Computed values

## dehydrated a-SiO$_2$ (strained, exposed Si sites, 1.4 free OH nm⁻²), N atom (bonded to 2 C and Si, and to Si of the surface) of intact adsorbed SiH3(NiPr2), coverage 0.69 per nm²
HSE06 ΔSCF on r2SCAN+rVV10 geometries results
remark: its lab check passed, but had no case like this; one small patch, and a learned potential made the glass; the surface is metastable, as it has a lower form; at best metastable, as a reacted form is lower
N 1s binding energy (referenced to the vacuum level of the adsorbate-free surface, calibrated to one measured line): 405.84 eV